{"formula": "Ge2As2Te5", "sg": "P-3m1, trigonal", "case": "+0.8% biaxial strain in the (0001) plane", "xc": "rev-vdW-DF2", "lattice constant a [Å]": 4.182, "lattice constant c [Å]": 16.53, "density [g/cm³]": 6.187, "mean distance to the nearest neighbour [Å]": 2.925, "shortest distance from As to its first shell of neighbours [Å]": 2.866, "longest distance from As to its first shell of neighbours [Å]": 3.036, "experimental value": "unstrained Ge2As2Te5 (trigonal, P-3m1): a = 4.084, c = 17.01 Å, density = 6.3 g/cm³ (X-ray density)"}
{"formula": "ordered In0.75Ga0.25Se0.5S0.5", "sg": "R3m, rhombohedral", "case": "+1% biaxial strain in the (0001) plane", "xc": "PBE+D3(BJ)", "lattice constant a [Å]": 3.920, "lattice constant c [Å]": 48.21, "density [g/cm³]": 4.941, "mean distance to the nearest neighbour [Å]": 2.565, "shortest distance from Ga to its first shell of neighbours [Å]": 2.451, "longest distance from Ga to its first shell of neighbours [Å]": 2.629}
{"formula": "BaCaF2Cl2", "sg": "R-3m", "case": "at 2 GPa", "xc": "DFT-PBE", "lattice constant a [Å]": 4.138, "lattice constant c [Å]": 28.22, "density [g/cm³]": 3.408, "mean distance to the nearest neighbour [Å]": 2.725, "shortest distance from Ca to its first shell of neighbours [Å]": 2.494, "longest distance from Ca to its first shell of neighbours [Å]": 2.494}
{"formula": "BaSrZr2O6", "sg": "Fm-3m", "xc": "DFT-PBEsol", "lattice constant a [Å]": 8.317, "density [g/cm³]": 5.811, "mean distance to the nearest neighbour [Å]": 2.252, "shortest distance from Zr to another atom [Å]": 2.079}
{"formula": "KV2MoO8", "sg": "C2/m", "xc": "PBE+U", "lattice constant a [Å]": 9.753, "lattice constant b [Å]": 5.652, "lattice constant c [Å]": 7.551, "β of the conventional cell [°]": 90.70}
{"formula": "tungsten cobalt germanide (WCoGe)", "sg": "P-62m, hexagonal", "case": "spins ferromagnetic", "xc": "DFT-PBE", "lattice constant a [Å]": 6.049, "lattice constant c [Å]": 3.865, "density [g/cm³]": 12.83, "mean distance to the nearest neighbour [Å]": 2.427}
{"formula": "cobalt zinc vanadium oxide (CoZnVO4)", "sg": "P4122, tetragonal", "xc": "PBE+U", "lattice constant a [Å]": 6.003, "lattice constant c [Å]": 8.501}
{"formula": "ordered Ge0.75Si0.25", "sg": "Cm, monoclinic", "xc": "DFT-PBEsol", "lattice constant a [Å]": 13.17, "lattice constant b [Å]": 3.978, "lattice constant c [Å]": 11.23, "density [g/cm³]": 4.602, "mean distance to the nearest neighbour [Å]": 2.411, "β of the conventional cell [°]": 115.2}
{"formula": "Ni-Fe compound Ni3Fe", "sg": "C2/m, monoclinic", "xc": "DFT-PBEsol", "lattice constant a [Å]": 8.171, "lattice constant b [Å]": 2.459, "lattice constant c [Å]": 4.278, "density [g/cm³]": 9.098, "mean distance to the nearest neighbour [Å]": 2.458, "β of the conventional cell [°]": 99.95}
{"formula": "ordered Ni2Ge0.5Si0.5", "sg": "P-6m2, hexagonal", "case": "at 2.5 GPa", "xc": "DFT-PBEsol", "lattice constant a [Å]": 3.914, "lattice constant c [Å]": 4.949, "density [g/cm³]": 8.484, "mean distance to the nearest neighbour [Å]": 2.318}
{"formula": "ordered SrHf0.5Ti0.5O3", "sg": "I4/m, tetragonal", "case": "+1.5% biaxial strain in the (001) plane", "xc": "DFT-PBE", "lattice constant a [Å]": 5.754, "lattice constant c [Å]": 8.050, "density [g/cm³]": 6.200, "mean distance to the nearest neighbour [Å]": 2.132, "shortest distance from Ti to its first shell of neighbours [Å]": 1.959, "longest distance from Ti to its first shell of neighbours [Å]": 2.009}
{"formula": "yttrium scandium indium nitride (YSc2In3N6)", "sg": "Cm, monoclinic", "case": "+1.2% biaxial strain in the (001) plane", "xc": "DFT-PBE", "lattice constant a [Å]": 17.23, "lattice constant b [Å]": 3.368, "lattice constant c [Å]": 5.725, "density [g/cm³]": 6.470, "mean distance to the nearest neighbour [Å]": 2.293, "shortest distance from In to its first shell of neighbours [Å]": 2.295}
{"formula": "SnSi2Ge3", "sg": "P3m1, trigonal", "case": "-1% uniaxial strain along [0001]", "xc": "DFT (LDA)", "lattice constant a [Å]": 4.025, "lattice constant c [Å]": 9.764, "density [g/cm³]": 4.761, "mean distance to the nearest neighbour [Å]": 2.403, "shortest distance from Ge to its first shell of neighbours [Å]": 2.352, "longest distance from Ge to its first shell of neighbours [Å]": 2.599}
{"formula": "φ-AgIn2", "sg": "I4/mcm", "case": "+0.8% biaxial strain in the (001) plane", "xc": "DFT-r2SCAN", "remark": "doubtful: the k-mesh, or the interpolation on it, may be too coarse", "lattice constant a [Å]": 6.912, "lattice constant c [Å]": 5.684, "shortest distance from Ag to its first shell of neighbours [Å]": 2.842, "longest distance from Ag to its first shell of neighbours [Å]": 2.977, "strain normal to the (001) plane [%]": -1.022, "experimental value": "unstrained AgIn2 (CuAl2 type, I4/mcm): a = 6.883, c = 5.615 Å"}
{"formula": "ZnIn6SiN8", "sg": "Pm, monoclinic", "xc": "DFT-PBEsol", "lattice constant a [Å]": 6.141, "lattice constant b [Å]": 3.383, "lattice constant c [Å]": 11.07, "density [g/cm³]": 6.458, "mean distance to the nearest neighbour [Å]": 2.022, "β of the conventional cell [°]": 90.01}
{"formula": "La-Mn-Ni compound LaMn2Ni3", "sg": "P6/mmm, hexagonal", "xc": "DFT-PBEsol", "lattice constant a [Å]": 5.094, "lattice constant c [Å]": 3.914, "density [g/cm³]": 8.020, "mean distance to the nearest neighbour [Å]": 2.530, "experimental value": "a = 5.174, c = 4.145 Å (CaCu5 type, powder, nominal composition, neutron diffraction)"}
{"formula": "magnesium tin nitride (MgSnN2)", "sg": "P3m1, trigonal", "case": "at 5 GPa", "xc": "DFT-PBEsol", "lattice constant a [Å]": 3.382, "lattice constant c [Å]": 5.461, "density [g/cm³]": 5.252, "mean distance to the nearest neighbour [Å]": 2.025, "shortest distance from Mg to its first shell of neighbours [Å]": 2.035, "longest distance from Mg to its first shell of neighbours [Å]": 2.100}
{"formula": "NdNi5Hg", "sg": "Pnma", "xc": "DFT-PBE", "lattice constant a [Å]": 8.207, "lattice constant b [Å]": 4.882, "lattice constant c [Å]": 10.37}
{"formula": "Zr-Mo-Mn compound Zr4Mo5Mn3", "sg": "P63/mmc, hexagonal", "xc": "DFT-PBE", "lattice constant a [Å]": 5.294, "lattice constant c [Å]": 16.82}
{"formula": "Ru2Ir5Co5", "sg": "P3m1", "case": "-0.75% biaxial strain in the (0001) plane", "xc": "DFT-PBEsol", "lattice constant a [Å]": 2.637, "lattice constant c [Å]": 24.84, "density [g/cm³]": 16.18, "mean distance to the nearest neighbour [Å]": 2.525, "shortest distance from Ir to its first shell of neighbours [Å]": 2.552, "longest distance from Ir to its first shell of neighbours [Å]": 2.722}
{"formula": "ordered Mg0.5Cd0.5SnO3", "sg": "R3, rhombohedral", "case": "-1% biaxial strain in the (0001) plane", "xc": "DFT-PBE", "lattice constant a [Å]": 5.401, "lattice constant c [Å]": 14.77, "density [g/cm³]": 6.278, "mean distance to the nearest neighbour [Å]": 2.083, "shortest distance from Sn to its first shell of neighbours [Å]": 2.058, "longest distance from Sn to its first shell of neighbours [Å]": 2.145}
{"formula": "Sc-Hf-Al compound ScHf3Al12", "sg": "P4mm, tetragonal", "case": "-3% uniaxial strain along [001]", "xc": "DFT-PBE", "lattice constant a [Å]": 4.034, "lattice constant c [Å]": 16.67, "density [g/cm³]": 5.535, "mean distance to the nearest neighbour [Å]": 2.837, "shortest distance from Sc to its first shell of neighbours [Å]": 2.824, "longest distance from Sc to its first shell of neighbours [Å]": 2.971}
{"formula": "Sr2RuNbO6", "sg": "C2/m", "case": "-1% uniaxial strain along [010]", "xc": "DFT-PBEsol", "lattice constant a [Å]": 9.706, "lattice constant b [Å]": 5.523, "lattice constant c [Å]": 5.646, "density [g/cm³]": 6.274, "mean distance to the nearest neighbour [Å]": 2.098, "shortest distance from Nb to its first shell of neighbours [Å]": 1.972}
{"formula": "MnFeAl2Sn2", "sg": "P-4m2", "case": "-1.2% biaxial strain in the (001) plane", "xc": "DFT-PBEsol", "lattice constant a [Å]": 4.029, "lattice constant c [Å]": 6.029, "density [g/cm³]": 6.822, "mean distance to the nearest neighbour [Å]": 2.570, "shortest distance from Sn to its first shell of neighbours [Å]": 2.687, "longest distance from Sn to its first shell of neighbours [Å]": 3.277}